First-principles data

## Si2N2O (Cmc21), vanadium (V, which isn't a vacancy) on Si's site, charge 0, spin 1/2, about C1 symmetry, nucleus: Si with 1 O at 1.62 Å and 3 N at 1.71 to 1.73 Å, 2.97 Å from the atom with the most spin
hybrid DFT (HSE06) results
net spin on the atom (in its Voronoi cell): 0.003 electrons
net s spin on the atom (in its PAW sphere): 0.002 electrons
net p spin on the atom (in its PAW sphere): 0.002 electrons

## isolated In adatom at a close-packed step edge of Mo(110)
DFT (PBEsol) results
remark: the same calculation in r2SCAN+rVV10 missed its lab check on metal adatoms
adsorption energy at the step's foot, from the free atom (negative if bound): -4.071 eV

## hexagonal La2O3 (P-3m1), F on O's site next to N on O's site, charge -1, spin 1/2, on the O site with 6 La at a mean 2.73 Å and the O site with 4 La at a mean 2.39 Å, about Cs symmetry, nucleus: F with 6 La at 2.73 to 2.87 Å and 5 O at 3.02 to 3.10 Å, part of the defect, 5.04 Å from the atom with the most spin
hybrid DFT (HSE06) results
remark: this charge is never the stable one; the defect's images may have set the spin's place; in a test radical the isotropic part was over 25% off the all-electron value
isotropic ¹⁹F hyperfine coupling a: -0.44 MHz
axial ¹⁹F hyperfine coupling b (A∥ = a + 2b): 2.53 MHz

## cubic diamond (carbon), point defect Li<sub>C</sub>, charge +1, spin 1, about C3v symmetry, nucleus: Li with 10 C at 1.73 to 2.43 Å, part of the defect, 1.73 Å from the atom with the most spin
PBEsol on HSE06 geometries results
remark: may be spin-contaminated
isotropic ⁷Li hyperfine coupling a: 20.0 MHz
axial ⁷Li hyperfine coupling b (A∥ = a + 2b): -4.76 MHz
quadrupole coupling eQVzz/h of ⁷Li: -0.15 MHz
net spin on the atom (in its Voronoi cell): 0.182 electrons

## HfO<sub>2</sub>:Sc (Pca2₁, 12.5% cation-site substitution, 3.12% of O sites vacant for charge balance), (111) film biaxially strained by +2%, one Hf<sub>28</sub>Sc<sub>4</sub>O<sub>62</sub> SQS, P reversal in 32 f.u., lowest path found, path unconstrained
DFT (LDA) results
remark: not checked against measurements; the path passes a structure below both polar states
switching barrier: 7.9 meV per formula unit

## aqueous [Sc(C2H4NO2)(OH)(H2O)4]⁺, pentagonal bipyramidal, singlet, ligand bound by 1 amine N and 1 carboxyl O; ligand, in any protonation state: glycinate
B3LYP-D4/C-PCM with 12 explicit outer waters results
mean bond length from Sc to the ligand's carboxyl O: 2.155 Å
mean bond length from Sc to the ligand's amine N: 2.348 Å
mean bond length from Sc to hydroxide: 2.003 Å
mean bond length from Sc to water: 2.251 Å
number of hydrogen bonds donated to the outer waters: 9
number of hydrogen bonds accepted from the outer waters: 4

## 4H-SiC (P63mc), C on Si's site next to Ga on Si's site, 4H polytype, charge 0, spin 1/2, on the hexagonal site of Si and the quasi-cubic site of Si, about Cs symmetry, nucleus: C with 1 C at 1.59 Å, 2 Si at 1.93 Å and 1 Ga at 2.20 Å, with the most spin
r2SCAN on HSE06 geometries results
net spin on the atom (in its Voronoi cell): 0.365 electrons

## InAlP2 (P-4m2), Sr on Al's site
DFT (r2SCAN) results
unpaired electrons (charge 0): 1
unpaired electrons (charge -1): 0.0
local moment on the Sr atom (charge 0, in its PAW sphere): 0.04 μB

## amorphous Al<sub>2</sub>O<sub>3</sub>/amorphous SiO<sub>2</sub> heterostructure, O atom (bonded to 2 Si at 1.62 to 1.63 Å with an angle of 136°; 4.8 Å from the defect's centre; 2.6 Å into the amorphous SiO2 from the interface) at an O vacancy (charge 0; 4.8 Å into the amorphous SiO2 from the interface) in a stack
HSE06 ΔSCF results
remark: atoms' shifts narrowly missed their lab check; one small model of the interface
core-level O 1s binding-energy shift (relative to the same atom without the defect): -0.06 eV

## cubic Y2O3 (Ia-3), interstitial Si, in the lowest form on its migration path
hybrid DFT (HSE06) results
remark: a rival form or path lies close; not checked against measurements
relaxation volume (charge 0): 16.2 Å³

## otherwise H-covered Si(001)-2×1, band of the antisymmetric Si-C stretch of C bonded to four Si (mixed with the rock of SiH3 bonded to C; the higher in wavenumber of 2 such; 2 modes per cell) at the reacting site after the step Si2H6(g) → SiH3* + SiH3* (at the two atoms of one dimer (bare Si and bare C)), 2.4 nm² cell
r2SCAN+rVV10 results
remark: not checked against measurements; the product may have lower forms
infrared intensity (per cell, field normal to the surface): 7.9 km/mol

## tantalum nitride (P-6m2, no. 187), Ge impurity, rich limits from the elemental reference phases or the onset of spontaneous vacancy formation, neglecting secondary compound phases
optB86b-vdW on r2SCAN geometries results
remark: not checked against measurements
equilibrium activation energy of diffusion as an interstitial, from its most stable site (Ta-rich): 9.00 eV
equilibrium activation energy of diffusion as an interstitial, from its most stable site (N-rich): 11.52 eV

## β-Si<sub>3</sub>N<sub>4</sub>(0001) slab with 6.0 NH<sub>2</sub> and 6.0 NH surface sites per nm², reaction N-H* + B(NMe2)3 → N-B(NMe2)2* + HNMe2 (first ligand exchange), simulation cell of area 1.50 nm²
r2SCAN+rVV10 results
highest occupied level of the slab (after the step, with any gaseous product gone, relative to vacuum): -4.28 eV
lowest unoccupied level of the slab (after the step, with any gaseous product gone, relative to vacuum): -0.61 eV
change in the cell's outward dipole (after the step, with any gaseous product gone, from the surface before the step): -0.03 e Å

## antiparallel bilayer of MoGe2N4 in AbBcBbA BaAcAaB stacking, stacking notation starts at the bottom, capitals mark anions
HSE06 on r2SCAN+rVV10 geometries results
remark: not checked against measurements
calculated band gap: 1.34 eV

## shorted metal-ferroelectric-metal structure of Pca2_1 HfO<sub>2</sub>(001) with Mo(110) as top and bottom electrodes, 8-cation-plane slab, bcc Mo in-plane strained to the film, sharp interfaces, single domain, polarization measured from the cubic fluorite phase, top interface carrying 1/2 fewer O and 1/2 extra N per outermost cation, P toward the top interface
LDA on r2SCAN+rVV10 geometries results
remark: not checked against measurements
shift of the top interface's electron barrier from the stoichiometric interface's: -0.76 eV

## Sn(OH)<sub>3</sub>-OSn(OH)<sub>3</sub> cluster model of SnO<sub>2</sub> at the first transition state of tin–oxygen bond scission by HF<sub>2</sub>⁻ in water, 4 further explicit waters, etchant at 1 mol/L, a path on which the metal first binds the new group; at this point: Sn-F forms and H transfer
ωB97M-V/SMD//B3LYP-D4 results
Sn-O Wiberg bond order (bond to the leaving group): 0.39
intrinsic atomic orbital charge on the central Sn: 1.96 e
intrinsic atomic orbital charge on the leaving O: -0.85 e
Sn-F Wiberg bond order (forming bond): 0.04

## gallium nitride, Ca<sub>Ga</sub>-H<sub>i</sub> pair, charge 0, atom: N with 1 H at 1.02 Å, 3 Ga at 2.00 to 2.01 Å and 1 Ca at 2.28 Å, 1.0 Å from the defect
r2SCAN ΔSCF results
remark: such values missed their lab check
core-level N 1s binding-energy shift (relative to the perfect crystal): 0.94 eV
initial-state part of the N 1s shift (relative to the perfect crystal): 0.55 eV
final-state (screening) part of the N 1s shift (relative to the perfect crystal): 0.39 eV

## Al(CH<sub>3</sub>)<sub>2</sub> adsorbed on Al-terminated Al<sub>3</sub>Ta(110) with 17.2 × 10¹⁴ atoms/cm² of predeposited Al, A = 1.4 nm²
optB88-vdW//rev-vdW-DF2 results
remark: the same calculation in rev-vdW-DF2 missed its lab check on clean surfaces
formation energy (against Al(s), CH4(g) and H2(g)): 0.55 eV
change in adsorption energy from the clean surface (positive if weaker): 0.00 eV

## reaction Co(CO)(NO)* → Co(NO)* + CO* on Al/Co-terminated CoAl(110) precovered with 11.0 O per nm², A = 0.91 nm²
optB88-vdW//rev-vdW-DF2 results
remark: the same calculation in rev-vdW-DF2 missed its lab check on clean surfaces' barriers; the surface itself rearranges; the program warned about an electronic state; it binds differently on the clean surface
energy of the transition state less that on the clean surface, both relative to the gas: 0.98 eV

## alpha-alumina (R-3c, no. 167), point defect Re<sub>Al</sub>, charge -1, spin 1/2, about C1 symmetry, nucleus: O with 3 Al at 1.81 to 2.01 Å and 1 Re at 2.08 Å, 2.08 Å from the atom with the most spin
r2SCAN on HSE06 geometries results
quadrupole coupling eQVzz/h of ¹⁷O: 2.02 MHz
net spin on the atom (in its Voronoi cell): 0.048 electrons

## OH-terminated bixbyite In<sub>2</sub>O<sub>3</sub>(111) with a bridging OH density of 3.4 nm⁻², C atom (in C4H10Ga; bonded to 2 H, C and Ga; C-C 1.53 Å, C-Ga 1.97 Å) of the adsorbed product of the step O-H* + GaEt3 → O-GaEt2* + C2H6, adsorbed at a surface density of 0.56 × 10¹⁴ per cm²
HSE06 ΔSCF on r2SCAN+rVV10 geometries results
remark: not checked against measurements; the product may have lower forms
core-level C 1s binding-energy shift (relative to C bonded to 2 H, C and Ga in gaseous GaEt3): -1.74 eV

## MoCl5 adsorbed on amorphous HfO2 with 6.7 F per nm², coverage 0.84 per nm², intact
r2SCAN+rVV10 results
remark: partly dissociated, with a bond stretched by over 18%; one small patch, and a learned potential made the glass; the surface is metastable, as it has a lower form; a bond of the surface opens
shortest bond from adsorbate Cl to surface Hf: 2.60 Å
shortest bond from adsorbate Mo to surface O: 1.73 Å
largest change in Mo-Cl bond length on adsorption: 0.534 Å

## beta-gallium oxide (C2/m, no. 12), Li<sub>Ga</sub>-V<sub>O</sub> pair, charge -1, spin 1/2, on the O site with 3 Ga at a mean 1.91 Å and the Ga site with 6 O at a mean 2.00 Å, about C1 symmetry, nucleus: O with 3 Ga at 1.84 to 1.94 Å, 1.86 Å from the atom with the most spin
hybrid DFT (HSE06) results
remark: this charge is never the stable one
principal ¹⁷O hyperfine value (smallest in size): -45.2 MHz
principal ¹⁷O hyperfine value (middle in size): -45.9 MHz
principal ¹⁷O hyperfine value (largest in size): -80.8 MHz
core-polarization part of the isotropic ¹⁷O hyperfine coupling: 8.73 MHz

## MoN (Pnma), Ir migration by the vacancy mechanism, on Mo's site, paired with a vacancy of Mo, axes b < c < a
optB86b-vdW on r2SCAN geometries results
remark: not checked against measurements; the perfect host can distort, which makes this less sure
solute-vacancy binding energy (positive if they attract): 0.58 eV